We ran r²SCAN on an H atom (neighbours Ga at 1.66 Å (which has 3 O), Zn at 1.83 Å (3 O), In at 2.20 Å (5 O); nearest O at 2.65 and 2.66 Å) at an O vacancy holding one H (charge 0; as H on metal; the missing O was bonded to 1 In, 1 Ga and 2 Zn; nearest metals Zn at 1.9 Å, Ga at 2.0 Å, In at 2.1 Å, Zn at 2.3 Å and Zn at 3.4 Å) in In-Ga-Zn oxide (amorphous, 1:1:2 metal atomic ratio) (remark: not checked against measurements; a learned potential made the glass; it may ionize in a larger cell; this form is never the stable one in HSE06) and found that its ¹H Fermi contact hyperfine coupling is 7.5 MHz, its ¹H HFCC (smallest-magnitude principal component) is 6.6 MHz, its principal hyperfine parameter A<sub>ii</sub> of ¹H (second largest in magnitude) is 7.1 MHz and its principal hyperfine parameter A<sub>ii</sub> of ¹H (largest in magnitude) is 8.8 MHz. We ran r²SCAN+rVV10 on a short-circuited Mo(110)/ZrO<sub>2</sub>(001)/Mo(110) capacitor with a polar Pca2_1 film (8 cation planes thick, bcc Mo strained to fit the film, abrupt single-domain model, polarization counted from cubic fluorite, at the interface that the polarization points away from) (remark: not checked against measurements) and found that its areal density of O(film)–Mo(electrode) contacts is 18.8 per nm², its shortest O(film)–Mo(electrode) distance is 2.06 angstrom, its mean separation of film O and electrode Mo atoms in contact across the interface is 2.18 angstrom, its areal density of Zr(film)–Mo(electrode) contacts is 26.3 per nm², its shortest Zr(film)–Mo(electrode) distance is 2.93 angstrom and its mean separation of film Zr and electrode Mo atoms in contact across the interface is 3.41 angstrom. We ran PBE0-D3(BJ)/SMD//B3LYP-D4 on the aqueous cleavage of the Si-O bond of Si(OH)-O at a bridgehead of the cage Si(OSiH2O)3SiH (a cluster model of SiO2) by H3PO4 (3 further explicit waters, etchant at 1 mol/L, associative path) (remark: this method missed its lab check) and found that its Gibbs energy of activation at 25 °C taken as the largest increase from the reactants or any preceding minimum is 70.2 kJ/mol and its log10 k (Eyring, per bond, k in s⁻¹, 25 °C, 1 M etchant) is 0.5. We ran ωB97M-V//ωB97X-D3(BJ) on the gas-phase dissociation IrCp(CO)(PH3) → IrCp(CO) + PH3 (remark: not checked against measurements; a ground state's spin is unsure) and found that its bond strength (BDE, 0 K) is 2.42 eV. When one H2O molecule in FSG (SiOF) with 7 at.% F (modeled as Si<sub>36</sub>F<sub>8</sub>O<sub>68</sub>) (at the TS, bottleneck of one cell, ring = 8 Si + 8 O, d(bottleneck center–nearest atom) = 2.32 Å in the unperturbed host, guest–host d<sub>min</sub> = 1.85 Å for H···O) is calculated with r²SCAN+rVV10 (remark: the glass is a bond-switching model), the highest harmonic vibrational wavenumber of the guest in the rigid glass is 3860 cm-1, the ω<sub>harm</sub> of the guest (2nd highest mode, fixed host) is 3740 cm-1, the harmonic vibrational frequency of the guest's 3rd highest mode with the glass atoms frozen is 1600 cm-1, the 4th highest harmonic frequency of the guest (host atoms fixed) is 510 cm-1, the 5th highest harmonic frequency of the guest (host atoms fixed) is 320 cm-1 and the 6th highest harmonic frequency of the guest (host atoms fixed) is 270 cm-1. When the gas-phase dissociative electron attachment e⁻ + SnCl4(NCMe) → SnCl3(NCMe)⁻ (as loosely held pieces) + Cl (NCMe: acetonitrile) is calculated with ωB97M-V//ωB97X-D3(BJ) (remark: not checked against measurements), the thermodynamic threshold energy at 0 K is -0.78 eV. We ran r²SCAN on interstitial H in amorphous In-Ga-Zn oxide (In:Ga:Zn = 2:1:1) (171-atom sample no. 8) (remark: a learned potential made the glass; not checked against measurements; the RPA puts such levels lower in energy; the trap may ionise in a larger cell) and found that its E<sub>C</sub> − ε(+1/-1) with each charge state at its lowest-energy site is -0.85 eV. We ran LAK on r²SCAN geometries on a Zn atom (bonded to 4 O at 1.88 to 2.16 Å) in a-InGaZnO<sub>4</sub> at a low density of 5.53 g/cm³ (pristine structure from quench run 1) (remark: such values missed their lab check; a learned potential made the glass; the sign means little, as η is near 1) and found that its ⁶⁷Zn quadrupolar coupling constant C_Q is -26.1 MHz. When single Ti atom on a freestanding hexagonal-phase SiO<sub>2</sub> bilayer, pristine is calculated with RPBE on r²SCAN+rVV10 geometries (remark: the same calculation in r2SCAN+rVV10 missed its lab check), the E<sub>b</sub> at the lowest-energy site, relative to the free atom (positive = bound) is -0.05 eV and the energy of the transition state for crossing the sheet, with the free atom as zero is 0.97 eV. We ran scalar-relativistic r²SCAN on the isolated neutral N–Rh diatomic system (lowest-energy state found, μ > 0 for Rh(δ+) polarity) and found that its electric dipole moment μ(r = 0.15 Å) is -0.84 D, its electric dipole moment μ(r = 0.2 Å) is -0.44 D, its electric dipole moment μ(r = 0.25 Å) is -0.26 D, its electric dipole moment μ(r = 0.3 Å) is -0.21 D, its electric dipole moment μ(r = 0.35 Å) is -0.35 D and its electric dipole moment μ(r = 0.4 Å) is 1.94 D. We ran rev-vdW-DF2 on r²SCAN+rVV10 geometries on the reaction B-O + HF → B-F + H-O of one molecule with one B-O bond in borophosphosilicate glass with three B and two P to 14 Si (modelled as Si28B6P4O75) (at one 1.36 Å bond picked as typical, with the attacked B bonded to 3 O, and the leaving O to 1 B and 1 Si at an angle of 127° to the bond) (remark: barely checked against measurements; the glass is a bond-switching model; probably about 0.2 eV too low, to judge by coupled cluster on molecules; the attacked bond doesn't fully break) and found that its barrier height ΔE‡ relative to the infinitely separated molecule and glass is 0.89 eV and its activation energy E<sub>a</sub> from the lowest-energy pre-reaction state at the bond is 1.50 eV. We ran r²SCAN on an O atom (bonded to 4 Ga; to 2 Ga without the defect; 3.82 Å from the defect) at interstitial H (charge -1; as H on metal; nearest metals Ga at 1.6 Å, Ga at 1.9 Å, Ga at 2.6 Å, Zn at 2.7 Å and Zn at 3.2 Å) in amorphous ternary oxide containing gallium and zinc in a mole ratio of 2 to 1 (remark: not checked against measurements; a learned potential made the glass; usually not the lowest form at this charge; without the cell's charged background, about 0.2 eV higher per unit of positive charge; with the core hole its sign may differ) and found that its initial-state O 1s core-level binding energy shift relative to the O average in the defect-free film is -0.12 eV and its ΔE<sub>B</sub>(O 1s, initial state) with respect to the same site in the defect-free cell is -0.28 eV. We ran harmonic transition-state theory on optB88-vdW//rev-vdW-DF2 on the reaction Mo(CH3NCH2)(N(CH3)2)* → Mo(N(CH3)2)* + CH3NCH2* on Mo(321) (remark: the same calculation in rev-vdW-DF2 missed its lab check on barriers) and found that its log10 of the forward rate constant in s⁻¹ at 200 °C is 5.3, its log10 of the forward rate constant in s⁻¹ at 300 °C is 6.7, its log10 of the forward rate constant in s⁻¹ at 400 °C is 7.7 and its base-10 logarithm of the per-site reverse rate constant in s⁻¹ at 300 °C and unit coverages is 7.7. When SiCl<sub>2</sub>OCH<sub>3</sub>* → SiClOCH<sub>3</sub>* + Cl* on the Si-terminated TaSi<sub>2</sub>(10-12) surface is calculated with optB88-vdW//rev-vdW-DF2 (remark: the same calculation in rev-vdW-DF2 missed its lab check; the surface itself rearranges), the E<sub>a</sub> from the adsorbed reactant is 0.41 eV. When the reaction Cu(hfac)2* → Cu(CF3C(O)CC(CF3)O)(hfac)* + H* on Cu(111) (hfac: hexafluoroacetylacetonate) is calculated with harmonic transition-state theory on RPBE//rev-vdW-DF2 (remark: the barrier may be too low, as DFT didn't follow the whole path), the base-10 logarithm of the per-site reverse rate constant in s⁻¹ at 300 °C and unit coverages is 7.6 and the common logarithm of the reaction probability per molecule striking the surface from the gas at 300 °C is -21.7. We ran r²SCAN with semicore states on an O atom (bonded to 1 In and 2 Ga at 1.83 to 2.12 Å) in amorphous In-Ga oxide (In:Ga = 2:1) (defect-free, quenched sample 2) (remark: such values missed their lab check; a learned potential made the glass) and found that its C_Q(¹⁷O) is 5.79 MHz. When HNMe2 adsorbed on hydroxylated bixbyite Y2O3(111), with 3.1 bridging OH per nm² (molecular adsorption, coverage 0.52 nm⁻²) is calculated with ωB97M-V//r²SCAN+rVV10 (remark: not checked against measurements), the adsorption energy, defined as E(adsorbate/surface) − E(surface) − E(free adsorbate) is -1.11 eV. We ran r²SCAN on Al (Fm-3m) (in uniaxial strain normal to (110), lateral lattice held) and found that its frequency of the softest non-translational phonon mode in a small supercell under 12% tensile strain (negative values denote imaginary modes) is 1.56 THz and its frequency of the softest non-translational phonon mode in a small supercell under 15% tensile strain (negative values denote imaginary modes) is 0.49 THz. When a full inhibitor layer of benzotriazole (bound by benzotriazole + OH* → C6H4N3* + H2O) on amorphous Al<sub>2</sub>O<sub>3</sub> surface with an OH density of 7.2 nm⁻² (3.6 molecules per nm² in a 1.11 nm² surface cell) is calculated with r²SCAN+rVV10 (remark: this method missed its lab check on layers' densities and losses; one patch of a glass that a learned potential made; the slab has a lower form), the mean per-molecule reaction energy (ΔE) is -0.47 eV and the ΔE<sub>rxn</sub> for re-adsorbing the most weakly bound molecule is -0.17 eV. We ran LAK on the Pt-Zr-In compound Pt<sub>2</sub>ZrIn (Fm-3m) (structure optimized with r2SCAN) (remark: the lattice has imaginary phonons at 295 K in one or more functionals) and found that its ballistic-limit conductance per cross-sectional area, current crossing the (001) plane is 0.685 ×10¹⁵ S/m², its ballistic-limit conductance per cross-sectional area, current crossing the (110) plane is 0.751 ×10¹⁵ S/m² and its ballistic-limit conductance per cross-sectional area, current crossing the (111) plane is 0.807 ×10¹⁵ S/m². When initially bare Ge(100), with buckled dimers (p(2×2)), after adsorbing 0.8 O per nm² (1.28 nm² cell) is calculated with r²SCAN+rVV10 (remark: a rebuilt layer, which a real surface needn't reach), the n<sub>bb</sub>,broken per simulation cell is 1. When a slab model of the orthorhombic Pca21 ZrO<sub>2</sub> (011) surface (free-standing, 8 cation layers) (polar c axis, -3% in-plane biaxial strain, unpassivated, face labels refer to the polarization before relaxation) is calculated with r²SCAN+rVV10 (remark: not checked against measurements; the film left that phase as it relaxed, and what it became depends on the search), the effective coordination number in cation layer 1, counted from the positively polarized surface is 5.8, the effective coordination number in cation layer 2, counted from the positively polarized surface is 6.7, the effective coordination number in cation layer 3, counted from the positively polarized surface is 6.5, the effective coordination number in cation layer 4, counted from the positively polarized surface is 6.6, the effective coordination number in cation layer 5, counted from the positively polarized surface is 6.6 and the effective coordination number in cation layer 6, counted from the positively polarized surface is 6.5. We ran HSE06 on r²SCAN geometries on an H atom (neighbours Zn at 1.56 Å (which has 3 O); nearest O at 2.75 and 2.85 Å) at interstitial H (charge -1; as H on metal; nearest metals Zn at 1.6 Å, Zn at 2.7 Å, Zn at 2.8 Å, Zn at 3.0 Å and Zn at 3.2 Å) in amorphous ternary oxide containing gallium and zinc in a mole ratio of 1 to 5 (remark: such values missed their lab check, which had only other elements; a learned potential made the glass; usually not the lowest form at this charge; includes a lasting rearrangement of the glass) and found that its ²H QCC (C_Q) is 0.067 MHz and its η (EFG) is 0.03. We ran r²SCAN + T-matrix and Boltzmann transport on P replacing O in bixbyite In<sub>2</sub>O<sub>3</sub> (defect charge +5, off-center P resembling an interstitial next to a vacancy, scattering by free carriers excluded, 1e20 defects per cm³) (remark: this method missed its lab check on dopants that give free carriers; may not be converged in the phonon mesh; rough, as an atom is too loosely held to be harmonic) and found that its lattice thermal conductivity at room temperature with defect scattering from the mass difference only is 13.4 W/m-K. We ran RPBE//rev-vdW-DF2 on SiH<sub>3</sub>CH<sub>3</sub> adsorbate on Ni-terminated δ-Ni<sub>2</sub>Si(100) (lattice axes b < a < c) (remark: the same calculation in rev-vdW-DF2 missed its lab check on binding energies) and found that its harmonic ΔG<sub>ads</sub> at 200 °C, 10 Pa is 0.15 eV, its harmonic ΔG<sub>ads</sub> at 300 °C, 10 Pa is 0.39 eV and its harmonic ΔG<sub>ads</sub> at 400 °C, 10 Pa is 0.63 eV. When the gas-phase reaction V(NtBu)(NEtMe)3 → V(NtBu)(NEtMe)2 + NEtMe is calculated with a collision-limit estimate on PBE0-D3(BJ) (remark: not checked against measurements), the upper-bound log10 k(p→∞) at 200 °C, with k in s⁻¹ is -8.8, the upper-bound log10 k(p→∞) at 300 °C, with k in s⁻¹ is -3.6 and the upper-bound log10 k(p→∞) at 400 °C, with k in s⁻¹ is 0.1. When antipolar orthorhombic (Pbca) ZrO2 with Al on 3.12% of the cation sites, Ga on 3.12% of the cation sites and compensating vacancies on 1.56% of the O sites (stress-free, one quasi-random Zr30AlGaO63 cell) is calculated with LDA (remark: not checked against measurements), the shortest pseudocubic lattice parameter is 4.975 angstrom, the second-longest pseudocubic lattice parameter is 5.026 angstrom and the longest cell edge in the pseudocubic setting is 5.185 angstrom. When gaseous Mn(CO)3 (name: tricarbonylmanganese) is calculated with r²SCAN-D4//ωB97X-D3(BJ) (remark: the doublet is spin-contaminated, so the true gap may differ much), the E<sub>elec</sub>(S = 1/2) − E<sub>elec</sub>(S = 3/2) is 0.26 eV. We ran HSE06 on r²SCAN+rVV10 geometries on Hf<sub>0.25</sub>Zr<sub>0.75</sub>O<sub>2</sub> in the antipolar orthorhombic Pbca structure with a non-compensated O vacancy content of 6.25% (per O site) (fully relaxed, single Zr<sub>24</sub>Hf<sub>8</sub>O<sub>60</sub> SQS) (remark: not checked against measurements) and found that its ΔE vs. Pca2_1 is -10.7 meV per formula unit. When gaseous CoCl(CO)3 (name: tricarbonylchlorocobalt) is calculated with r²SCAN-D4//ωB97X-D3(BJ) (remark: not checked against measurements; the double hybrid and the other functionals disagree; a ground state's spin is unsure), the vertical EA is 1.60 eV. We ran transition-state theory on HSE06-D3(BJ)//r²SCAN+rVV10 on the reaction O-H* + Hf(OtBu)4 → O-Hf(OtBu)3* + tBuOH (Hf(OtBu)4 = tetrakis(tert-butoxo)hafnium) at a full inhibitor layer of acetic acid (bound by AcOH + OH* → C2H3O2* + H2O; 3.4 per nm²) on amorphous SiO<sub>2</sub> surface with an OH density of 4.1 nm⁻² (A = 1.45 nm², P = 10 Pa) (remark: not checked against measurements; an unconfirmed saddle; one patch of a glass that a learned potential made; the slab has a lower form; with estimated vibrations) and found that its Arrhenius activation energy of the reaction from the adsorbed state at 250 °C is 0.97 eV, its common logarithm of the forward reaction rate coefficient (per second, from the adsorbed state) at 250 °C is 3.7 and its log10 of the reactive sticking coefficient at 250 °C is -8.2. We ran ωB97X-D3(BJ) on gaseous RuH(C6H6)(OH) and found that its permanent dipole moment is 3.64 D.